## 4H-SiC(0001) with 1 ML H (one per top Si), reaction Si-H* + InMe3 → Si-InMe2* + CH4 (ligand exchange on a hydrogen-ended surface), computational cell spanning 0.98 nm^2
r2SCAN+rVV10 results
remark: on the hexagonally stacked one of this polytype's two terraces
saddle-point distance R(H···C) of the bond formed in the reaction: 1.61 Å
saddle-point distance R(In···Si) of the bond formed in the reaction: 3.22 Å
saddle-point distance R(Si···H) of the bond broken in the reaction: 1.98 Å
saddle-point distance R(In···C) of the bond broken in the reaction: 2.37 Å
lower bound on the magnitude of the unstable-mode frequency at the transition state: 1355 1/cm

## alpha-quartz SiO2 (space group P3221), S on O's site next to interstitial H, charge 0, spin 1/2, about C1 symmetry, nucleus: S with 2 Si at 2.08 to 2.09 Å and 1 H at 2.21 Å, part of the defect, 2.21 Å from the atom with the most spin
r2SCAN on HSE06 geometries results
remark: this charge is never the stable one; the isotropic part lacks core polarization
³³S Fermi contact hyperfine coupling: 32.1 MHz
anisotropic ³³S hyperfine parameter b (A∥ = a + 2b): 16.9 MHz

## F at an interstitial site in amorphous In-Zn oxide (In:Zn = 1:5 at. ratio), site where it relaxes to a fluoride ion in the -1 charge state, d(F–Zn) = 1.96, 2.04, 2.10 Å, E$_{F}$ = E$_{C}$, μ_F = ½E(F$_{2}$)
HISS results
remark: a learned potential made the glass; not checked against measurements; one site in one model
formation energy in charge state -1: -3.39 eV

## polar orthorhombic hafnium dioxide (space group Pca2$_{1}$), Ti on the Hf site next to Sr on the Hf site, charge-state-specific ground-state geometry
r2SCAN results
remark: the pair may not be bound; the supercell may bias an open shell's anisotropy; not checked against measurements
change in formation energy per unit tensile biaxial strain in the (001) plane for charge state -3 with the Fermi level at the valence band maximum: -247 meV/%
formation energy strain slope, uniaxial tension ∥ [100], q = -3, E$_{F}$ − E$_{VBM}$ = 0: -28 meV/%

## bixbyite indium sesquioxide, Mn on the In site, at the In site with 6 O neighbors (average distance 2.19 Å), spin moment 3 μB in the +1 charge state and 4 μB in the 0 charge state, with the +1 charge state in a metastable structure
r2SCAN results
remark: this method missed its lab check
(+/0) donor level above the valence band: 1.43 eV
(+/0) donor level below the conduction band: 0.24 eV

## amorphous Al2O3 with 7.2 OH per nm², surface O atom (bonded to 3 Al; accepting an H bond from O; 2.9 Å below the adsorbate-free surface's top heavy atom) beside intact adsorbed W(CO)6, coverage 0.90 per nm²
HSE06 ΔSCF on r2SCAN+rVV10 geometries results
remark: its lab check passed, but had no case like this; one small patch, and a learned potential made the glass; the surface is metastable, as it has a lower form; a bond of the surface opens
binding energy E$_{b}$ of the oxygen 1s level with respect to the vacuum level of the surface without adsorbates (calibrated to one measured line): 535.75 eV
O 1s core-level shift with respect to the substrate line: -0.24 eV

## adsorbed MoCl$_{5}$ on Mo(321) with preadsorbed B at 16.2 atoms/nm², periodic surface cell of 1.11 square nanometres
RPBE//rev-vdW-DF2 results
remark: the same calculation in rev-vdW-DF2 missed its lab check on clean surfaces; it may split as it lands; the search may have missed a lower arrangement of the layer
binding energy to the surface (negative if bound): -2.09 eV

## an O vacancy with added H near the interface of SiO2 on Si(001), 0.3 Å into the Si from interface 1
r2SCAN results
remark: one site in one model; one charge is only metastable; its depth differs with its charge; the same calculation in HSE06 missed its lab check
ε(0/-1) − E$_{VBM}$, Si: 0.80 eV

## a-InGaZnO (In:Ga:Zn = 3:1:1), O atom (bonded to 4 In; 3.35 Å from the defect) at interstitial H (charge -1; as a hydroxyl; nearest metals Zn at 2.6 Å, In at 2.9 Å, In at 2.9 Å, Ga at 3.0 Å and In at 3.1 Å)
HSE06 on r2SCAN geometries results
remark: such values missed their lab check; a learned potential made the glass; it may ionize in a larger cell; metals trap two of the electrons, and in HSE06 such forms are almost never as stable as charge +1
¹⁷O QCC (C_Q): 2.52 MHz

## tetragonal (P42/nmc) HfO2 with In on 6.25% of the cation sites and compensating vacancies on 1.56% of the O sites, clamped to the polar phase's (111) plane at +2% biaxial strain, in its own lowest orientation, one quasi-random Hf30In2O63 cell
HSE06 on r2SCAN+rVV10 geometries results
remark: not checked against measurements; the tetragonal cell is distorted, and is tetragonal only on average
highest occupied state relative to that of the polar Pca2_1 film (anion alignment): -0.01 eV
E$_{CBM}$ − E$_{CBM}$(polar Pca21 film), aligned at the anions: 0.23 eV

## cubic yttrium(III) oxide, Mn on the Y site, 6-fold O-coordinated Y site, mean distance 2.28 Å, total magnetic moment 3 μB for q = +1 and 4 μB for q = 0
HSE06 results
remark: the host also self-traps holes; such energies were too low in their lab check
vertical photoluminescence energy for hole capture at charge 0: 0.44 eV
E$_{abs}$ for hole photoemission to the valence band from q = +1 (vertical): 3.58 eV

## α-germanium, substitutional Nb impurity, at the measured lattice, charge -1, spin 1, about Td symmetry, nucleus: Nb with 4 Ge at 2.53 Å, part of the defect and with the most spin
r2SCAN on HSE06 geometries results
remark: a mean over unlike nuclei or directions
Voronoi spin population of the atom: 1.542 electrons

## zinc-blende gallium(III) arsenide (space group F$\bar{4}$3m), As monovacancy next to Zn on the Ga site, total magnetic moment 1 μB for q = +1 and 0 μB for q = 0, metastable configuration at q = 0
DD-r2SCAN results
remark: one charge is never the lowest (negative U); one vibration describes it poorly; such values missed their lab check
effective harmonic phonon energy of the q = +1 potential energy curve in the +1/0 configuration coordinate diagram: 9 meV
HR factor, q = 0, starting at the q = +1 geometry: 57
effective harmonic phonon energy of the q = 0 potential energy curve in the +1/0 configuration coordinate diagram: 12 meV
luminescence band width at 0 K for capture of an electron by the defect with charge +1: 0.14 eV

## gaseous SeMe(CF3), name: methyl(trifluoromethyl)selenium
binary-encounter-Bethe (BEB) theory on Hartree-Fock orbitals with an ωB97M-V threshold results
remark: this method missed its lab check
peak total electron-impact ionisation cross-section: 10.4 Å²

## Rh(CH$_{2}$CHCH$_{2}$)$_{3}$* dissociation into Rh(CH$_{2}$CHCH$_{2}$)$_{2}$* and CH$_{2}$CHCH$_{2}$* on Rh(100)
r2SCAN+rVV10//rev-vdW-DF2 results
remark: the same calculation in rev-vdW-DF2 missed its lab check; a bond is so stretched that an adsorbate may be little more than its pieces; the path may not begin at the reactant's pose; it probably has a faster way to split; the saddle is mainly another motion than the bond's breaking; the top lies below the separated reactants or products
barrier height from the adsorbed reactant to the transition state: -0.15 eV

## pristine monoclinic ZrO$_{2}$($\bar{1}$11), C atom (bonded to H, C and 2 Co) of intact adsorbed dicobalt hexacarbonyl tert-butylacetylene, surface coverage 0.75 nm⁻²
r2SCAN on r2SCAN+rVV10 geometries results
remark: at best metastable, as a reacted form is lower
Q$_{Bader}$ of C (ground state): -0.24 e

## reaction Sc(acac)3(g) + SiH3Cl(g) → ScSi(s) + 9/4 CH3C(O)CHCCH2(g) + 15/4 CO(g) + 19/4 H2(g) + HCl(g), acac: acetylacetonate
ωB97M(2) with measured sublimation enthalpies and rev-vdW-DF2's formation energy of the solid results
remark: the same calculation in ωB97M-V missed its lab check
ΔH_298K for the reaction: 13.58 eV

## O vacancy with added 2 H near the interface of amorphous Al2O3 on ZnO(11-20), depth in ZnO = 0.5 Å, relative to interface 1
HISS results
remark: one site in one model; shallow levels aren't counted; the passivant doesn't stay bonded at the defect; a nearby site is lower; a lower state of another sort isn't counted
equilibrium trap charge state with the Fermi level at E$_{v}$ of ZnO: 4 e
charge state with the lowest formation energy for E$_{F}$ at the CBM of ZnO: 2 e

## clean Si(100) (p(2×2), buckled dimers), one impact of a neutral 50 eV Xe atom, perpendicular impact, aimed 1.79 Å laterally from a surface Si atom at the very top and 0.84 Å from a deeper Si atom 1.4 Å beneath the top, 0 K slab
r2SCAN+rVV10 on r2SCAN geometries results
remark: not checked against measurements; a longer run might end differently; not converged with the k-mesh; one trajectory, not a mean
net energy change after the Xe impact: relaxed slab with the Xe plus whatever left it at rest, minus pristine slab plus free Xe: 9.78 eV

## monoclinic Hf$_{0.5}$Zr$_{0.5}$O$_{2}$, space group P21/c, with Sc on 9.38% and P on 9.38% of cation sites, zero stress, one Hf$_{13}$Zr$_{13}$Sc$_{3}$P$_{3}$O$_{64}$ special quasirandom structure (SQS)
PBEsol results
remark: not checked against measurements
energy relative to the polar orthorhombic Pca2_1 phase: -84.0 meV per formula unit

## wurtzite gallium(III) nitride, Al on the Ga site, charge 0, C3v symmetry, local vibrational mode: the highest of 2, 2-fold degenerate, in a phonon gap
RPBE at r2SCAN's lattice results
remark: its lab check passed, but had no case like this
harmonic vibrational frequency: 387 1/cm

## Si monovacancy on the mixed Si–W termination of C11b WSi$_{2}$(103), unreconstructed
r2SCAN + transition-state theory with r2SCAN vibrations results
remark: this method missed its lab check on pure metals' adatoms; this ideal face wouldn't be stable in equilibrium
base-10 logarithm of the defect diffusion coefficient (cm²/s) across [010] at 300 °C: -14.3

## the reaction Hf(HN(CH3)2)(N(CH3)2)(NH2)* → Hf(N(CH3)2)(NH2)* + HN(CH3)2* on Hf/N-terminated HfN(100)
harmonic transition-state theory on optB88-vdW//rev-vdW-DF2 results
remark: the same calculation in rev-vdW-DF2 missed its lab check on barriers; the barrier may be too low, as DFT didn't follow the whole path
log10(k$_{f}$/s⁻¹) at 200 °C: 7.1
log10(k$_{f}$/s⁻¹) at 300 °C: 8.2
log10(k$_{f}$/s⁻¹) at 400 °C: 8.9
log10 of the reverse rate coefficient in s⁻¹ per surface site at 300 °C, for unit coverages of the reacting species: 7.1

## β-trisilicon tetranitride (space group P6$_{3}$/m), Hf on the Si site, q = -2
r2SCAN results
on-site force constant of Hf along the softest direction: 20.5 eV/Å²
on-site force constant of Hf along the intermediate principal axis: 38.9 eV/Å²
maximum principal value of the onsite force-constant tensor Φ$_{ii}$ of the hafnium atom: 39.5 eV/Å²